First-principles data

PtXeF6 (P-1, No. 2)
functional: r²SCAN+D4
D_calc: 5.46 g/cc
E_hull (compound itself excluded from the hull): 6 meV atom⁻¹